crystal  symmetry  case  method  remark  result
zinc at the coincidence-lattice interface of iridium (111) with the tantalum-terminated (0001) face of WC-type TaN  -  one impurity atom per 1.02 nm², near-coincidence match of 16:13 surface cells, in-plane rotation 13.9°, misfit accommodated by straining TaN 2.7% and 2.7%  GGA-PBEsol  the same calculation in r2SCAN missed its lab check; an idealized interface, with no sites tried inside the TaN; the conductor would break within itself first  Rice-Wang change in the work of separation per solute atom (negative if embrittling) (solute on the Ir fracture surface) -0.62 eV
initially adsorbate-free W(110) slab with F added at an areal density of 4.7 nm⁻²  -  recoil ejection of W from the surface, surface-normal outward recoil, E<sub>r</sub> = 11.67 eV, W with 10 W-W / 1 W-F bonds to the surface, 1.59 Å below the topmost atom, lateral cell 0.85 nm², 0 K, one trajectory  r2SCAN molecular dynamics  -  magnetic moment within the W's atomic spheres (at 15.73 fs) 0.00 μB; magnetic moment within the W's atomic spheres (at 33.07 fs) 1.30 μB; magnetic moment within the W's atomic spheres (at 49.13 fs) 2.47 μB; magnetic moment within the W's atomic spheres (at 72.01 fs) 3.20 μB; magnetic moment within the W's atomic spheres (at 94.9 fs) 3.25 μB; magnetic moment within the W's atomic spheres (at 124.32 fs) 3.88 μB
RuTi  Pm-3m  hafnium-for-titanium substitution (Hf<sub>Ti</sub>), chemical-potential range limited by precipitation of the pure elements or by vacancies forming spontaneously, without other compounds as competing phases  r²SCAN  not checked against measurements  solution energy (Ru-rich, Hf from bulk Hf) -1.44 eV; solution energy (Ti-rich, Hf from bulk Hf) 0.25 eV
amorphous In-Ga-Zn-O (In:Ga:Zn = 2:1:2)  -  Zn atom (bonded to 5 O; 3.88 Å from the defect) at an O vacancy with one H 2.9 Å away (charge -1; as H on metal; the missing O was bonded to 2 Ga and 1 Zn; the metals nearest to the vacant site are In at 2.1 Å, In at 2.1 Å, Zn at 2.2 Å, Zn at 3.3 Å and Ga at 3.4 Å)  r²SCAN  not checked against measurements; a learned potential made the glass; it may ionize in a larger cell; metals trap two of the electrons, and in HSE06 such forms are almost never as stable as charge +1; includes a lasting rearrangement of the glass; without the cell's charged background, about 0.2 eV higher per unit of positive charge; with the core hole its sign may differ  initial-state Zn 1s binding-energy shift (relative to its element's mean in the defect-free film) -0.24 eV; initial-state Zn 1s binding-energy shift (relative to the same atom without the defect) 0.01 eV
ScAl  Pm-3m  vacancy-mediated migration of sodium, on the Al sublattice, in a pair with one Al vacancy  PBEsol on r2SCAN geometries  not checked against measurements; the whole cell distorts, so it may depend on the cell's size; an upper bound; activation energies built on it missed their lab check  migration barrier (in all three dimensions) 2.70 eV; top of the highest hop in which the guest moves (above the lowest guest-vacancy pair) 1.16 eV
Ta<sub>45</sub>N<sub>30</sub>O<sub>25</sub> with an amorphous structure  -  rapidly cooled from the liquid state  GGA-PBEsol  a learned potential made the glass  typical distance from O to the nearest O 2.54 Å; typical distance from O to the nearest N 2.62 Å; typical distance from O to the nearest Ta 2.00 Å; typical distance from N to the nearest N 2.72 Å; typical distance from N to the nearest Ta 2.03 Å; typical distance from Ta to the nearest Ta 2.83 Å
reaction RuCl2(CO)3* + H* → RuCl(CO)3* + HCl* on Ru/Si-terminated CsCl-type RuSi(110) precovered with 10.3 H per nm²  -  periodic surface cell of 0.97 square nanometres  RPBE//rev-vdW-DF2  the clean surface was searched harder than the layer  energy of the transition state less that on the clean surface, both relative to the gas 1.35 eV
gaseous GeMeI2  -  name: diiodo(methyl)germanium  G0W0@ωB97X-D3(BJ)//ωB97X-D3(BJ)  not checked against measurements  binding energy of occupied level 7 (counted from the highest, with levels of like energy grouped) 11.3 eV; binding energy of occupied level 8 (counted from the highest, with levels of like energy grouped) 11.6 eV; binding energy of occupied level 9 (counted from the highest, with levels of like energy grouped) 11.6 eV; binding energy of occupied level 10 (counted from the highest, with levels of like energy grouped) 12.0 eV; binding energy of occupied level 11 (counted from the highest, with levels of like energy grouped) 15.0 eV; binding energy of occupied level 12 (counted from the highest, with levels of like energy grouped) 15.9 eV
zinc-blende SiGe  F-43m  Au on Si's site, an ordered alloy, charge 0, spin 1/2, about Cs symmetry, nucleus: Ge with 3 Si at 2.35 to 2.39 Å and 1 Au at 2.43 Å, 4.06 Å from the atom with the most spin  PBEsol on HSE06 geometries  not the lowest state that a search found; the ground state is unsure; sensitive to the k-mesh; rough, as it's sensitive to the k-mesh; the isotropic part lacks core polarization  isotropic ⁷³Ge hyperfine coupling a 1.11 MHz; axial ⁷³Ge hyperfine coupling b (A∥ = a + 2b) -0.36 MHz
SiH* → H* + Si* on F-precovered Ru(0001) (11.8 F/nm²)  -  periodic surface cell of 1.02 square nanometres  RPBE//rev-vdW-DF2  not checked against measurements; an adsorbed state may be short-lived  reaction energy (each species adsorbed separately) 0.05 eV
TiC  Fm-3m  helium interstitial defect (He<sub>i</sub>), alternative low-energy site, He kicks out a host C atom and occupies its site, coordinated by 6 Ti and 4 C, 0.43 Å from the nearest ideal C position, with host C displaced off-lattice  r²SCAN  -  Bader charge of He -0.12 e; Bader volume of He 5.4 Å³
gas-phase dissociation SiF3(iPr-amd)⁺ → SiF3 + iPr-amd⁺ (rearranged)  -  iPr-amd: N,N'-diisopropylacetamidinato  ωB97M-V//ωB97X-D3(BJ)  not checked against measurements  dissociation energy at 0 K 2.14 eV
amorphous InGaZnO4 (cooled at 3 K/ps)  -  Zn atom (bonded to 5 O at 1.91 to 2.43 Å), defect-free, quenched sample 6  r2SCAN with semicore states  such values missed their lab check; a learned potential made the glass  quadrupole coupling C_Q of ⁶⁷Zn -34.0 MHz
c-BN  -  hydrogen interstitial defect paired with a boron vacancy defect (H<sub>i</sub>–Vac<sub>B</sub>), charge +1, spin 3/2, about C3v symmetry, nucleus: N with 3 B at 1.53 Å, with the most spin, mean of 3 alike  HSE  a state with opposed spins is lower; not HSE06's ground state  net p spin on the atom (in its PAW sphere) 0.499 electrons
fluorinated monoclinic ZrO2(-111), with 18.0 F per nm²  -  reaction Zr(acac)2* + 2 F* → Zr vacancy + ZrF2(acac)2(g) at a top Zr atom (originally bonded to 6 F; already out on the surface, 6.4 Å from its lattice site), in a rebuilt form of the surface, 1.33 nm² cell  ωB97M-V//r2SCAN+rVV10  not checked against measurements; the last uptake includes an O atom's return to its site; the surface has many rebuilt forms, and lower ones may exist; the surface is metastable, as it has a lower form  desorption energy of the etch product 3.81 eV
GaAlSb2  P-4m2  Cd on Al's site, an ordered alloy, with the pure elements as reservoirs  HSE  not checked against measurements  formation energy with Fermi level in mid gap 0.67 eV; most stable charge with Fermi level in mid gap -1 e; formation energy with Fermi level at valence band top (charge 0) 1.04 eV; formation energy with Fermi level at valence band top (charge -1) 1.22 eV
gaseous [RhCl(PF3)2]2  -  -  PBE0-D3(BJ)  -  shortest Rh-Cl distance (centre to ligand) 2.374 Å; longest Rh-Cl distance (centre to ligand) 2.387 Å; Rh-P distance (centre to ligand) 2.128 Å; intrinsic atomic orbital charge on the central Rh -0.04 e; Bader charge on the central Rh 0.15 e; distance between the two central atoms 3.018 Å
InGaZnO4 (R3m) with Tl on 6.25% of the Zn sites (7.7×10²⁰ cm⁻³)  -  crystal with Ga and Zn in separate layers, periodic array of neutral dopants, at the undoped r2SCAN lattice, no spin-orbit coupling  TASK on r2SCAN geometries  the same calculation in HSE06 missed its lab check; its carriers are neither clearly free nor bound  calculated change in the band gap on doping (between the host-like band edges) -0.243 eV
TaN  P-62m  (10-10) surface plane, ε-phase structure, 18.0 Å slab, relaxed in the 1×1 cell, cut between atomic planes 1.50 Å apart, with Ta and N outermost on one side and Ta on the other, on the side cut with Ta and N outermost, for the outermost Ta atom  r²SCAN  r2SCAN probably overstates the clean faces' magnetism; may depend on the slab's thickness  outward displacement from the bulk site 0.00 Å; lateral displacement from the bulk site 0.11 Å; Bader charge 1.09 e; shortest Ta-N distance 1.913 Å; atomic magnetic moment 0.28 μB
the gas-phase dissociative ionization e⁻ + VCl3(NMe2) → VCl3 + NMe2⁺ (rearranged) + 2 e⁻  -  -  r2SCAN-D4//ωB97X-D3(BJ)  not checked against measurements  thermochemical threshold energy at 0 K 8.93 eV
CH<sub>3</sub>N(CH<sub>3</sub>)CH<sub>2</sub>CH<sub>2</sub>NCH<sub>3</sub>_ads → CH<sub>3</sub>N(CH<sub>3</sub>)CH<sub>2</sub>CHNCH<sub>3</sub>_ads + H_ads on aluminum-terminated Ni<sub>2</sub>Al<sub>3</sub>(10-11)  -  -  RPBE//rev-vdW-DF2  not checked against measurements  reaction energy (each species adsorbed separately) -0.20 eV
SiH<sub>2</sub>I<sub>2</sub> on PtSi(011) (axes b < a < c), Si termination, precovered with 5.1 F per nm²  -  periodic surface cell of 1.58 square nanometres  RPBE//rev-vdW-DF2  the same calculation in rev-vdW-DF2 missed its lab check on clean surfaces; it may split as it lands; it binds differently on the clean surface  change in adsorption energy from the clean surface (positive if weaker) 0.15 eV
bare (110)-oriented surface of rutile-structured TiO<sub>2</sub>  -  C atom (in C2H5; bonded to 2 H and C, and to Ti of the surface) of the adsorbed product of the step ZnEt2 → ZnEt* + Et*, adsorbate coverage of 0.87 per nm²  HSE06 ΔSCF on r2SCAN+rVV10 geometries  its lab check passed, but had no case like this; the product may have lower forms  core-level C 1s binding energy (from the vacuum level of the adsorbate-free surface, calibrated to one measured line) 288.85 eV
loss of one H atom from adsorbed CH<sub>3</sub>CH<sub>2</sub>CH<sub>2</sub>CH<sub>2</sub> to the Al/Ru-terminated RuAl(110) surface, leaving CH<sub>3</sub>CH<sub>2</sub>CH<sub>2</sub>CH* and H*  -  -  harmonic transition-state theory on optB88-vdW//rev-vdW-DF2  the same calculation in rev-vdW-DF2 missed its lab check on barriers  log10 of the forward rate constant in s⁻¹ (200 °C) 11.3; log10 of the forward rate constant in s⁻¹ (300 °C) 11.6; log10 of the forward rate constant in s⁻¹ (400 °C) 11.8; log10 of the backward rate constant in s⁻¹ (300 °C, per site at unit coverages) 8.6
wurtzite Zn0.67Mg0.33O with In on 4.17% of the cation sites and compensating vacancies on 2.08% of the cation sites  -  stress-free, one quasi-random Zn29Mg16In2O48 cell  GGA-PBEsol  the same calculation in r2SCAN+rVV10 missed its lab check  optical permittivity perpendicular to c 4.14; optical permittivity along c 4.22
amorphous indium zinc oxide with an atomic In:Zn ratio of 1:2  -  O atom (bonded to 2 In and 1 Zn; 2.68 Å from the defect) at interstitial H (charge -1; as a hydroxyl; nearest metals Zn at 2.3 Å, In at 2.4 Å, Zn at 2.5 Å, Zn at 2.6 Å and In at 3.1 Å)  HSE06 on r2SCAN geometries  such values missed their lab check; a learned potential made the glass; it may ionize in a larger cell; metals trap two of the electrons, and in HSE06 such forms are almost never as stable as charge +1; includes a lasting rearrangement of the glass  quadrupole coupling C_Q of ¹⁷O 3.34 MHz
amorphous HfF4  -  ligand transfer F* + HI → I* + HF, which hands I to a top Hf atom (originally bonded to 6 F), 1.39 nm² cell  r2SCAN+rVV10  not checked against measurements; one site of one small amorphous model  adsorption energy before reaction (negative if bound) -0.50 eV; reaction energy (from the separated reactants to the separated products) 0.30 eV; reaction energy (from the separated reactants to the adsorbed products, before desorption) -0.22 eV; desorption energy of the gaseous product 0.52 eV
Ga<sub>7</sub>AlAs<sub>8</sub>  F-43m  phosphorus-for-aluminum substitution (P<sub>Al</sub>), ordered alloy, under the most favorable growth conditions for the defect, Δμ_P = -0.24 eV and Δμ_Al = -1.25 eV relative to the elemental phases  r2SCAN with HSE06 band edges  not checked against measurements  formation energy with Fermi level at valence band top (charge +2) 0.69 eV; formation energy with Fermi level at valence band top (charge +1) 1.30 eV; formation energy with Fermi level at valence band top (charge 0) 2.31 eV; formation energy with Fermi level at valence band top (charge -1) 3.83 eV; formation energy with Fermi level in mid gap 2.05 eV
N on C's site with added H near the interface of nitrided SiO2 on the polar faces of 4H-SiC  -  1.4 Å into the 4H-SiC from interface 1, the Si face, (0001), of 4H-SiC against nitrided SiO2  r²SCAN  one site in one model; a metastable level in HSE06; its depth differs with its charge; the same calculation in HSE06 missed its lab check  transition level above valence band of 4H-SiC (+1/0) 0.75 eV
reaction Hf(cyclo[CCHCHCHCH])(CH3)2(Cp)* → Hf(CH3)2(Cp)* + cyclo[CCHCHCHCH]* on Si-terminated HfSi(210) (axes b < c < a)  -  -  harmonic transition-state theory on rev-vdW-DF2  this method missed its lab check on barriers; an adsorbate's ring lies on the surface, and has nearly left its metal  log10 of the forward rate constant in s⁻¹ (200 °C) 3.2; log10 of the forward rate constant in s⁻¹ (300 °C) 5.0; log10 of the forward rate constant in s⁻¹ (400 °C) 6.3
polar orthorhombic (Pca21) HfO<sub>2</sub> with Al on 6.25% of the cation sites and Ta on 6.25% of the cation sites  -  (001) epitaxial film, biaxial strain of 0%, alloy modelled by one Hf<sub>28</sub>Al<sub>2</sub>Ta<sub>2</sub>O<sub>64</sub> SQS, spatially uniform switching via a tetragonal structure  r2SCAN+rVV10  the tetragonal structure is distorted  volume per cation site (at the transition state) 32.86 Å³; calculated band gap (at the transition state) 4.41 eV
reaction Rh(EtCp)(chd)(g) + 9/2 CH3OH(g) → Rh(s) + 13/2 C2H4(g) + 9/2 HCHO(g)  -  chd: 1,3-cyclohexadiene  r2SCAN+rVV10//rev-vdW-DF2  this method missed its lab check, putting depositions too far uphill  electronic reaction energy 7.60 eV; reaction free energy with each gas at 1 bar (200 °C) 2.44 eV; reaction free energy with each gas at 1 bar (300 °C) 1.54 eV; reaction free energy with each gas at 1 bar (400 °C) 0.64 eV